## 3R-Ta₂CS₂, iodine dopant on a sulfur site (I(S)), 1 in 14
DFT-LDA results
remark: doubtful: it includes the strain energy of another functional's geometry
energy of substitution: 0.9 eV

## Ba₃CdGe₄Si in Cm
HSE06 hybrid DFT results
calculated bandgap energy: 0.0 eV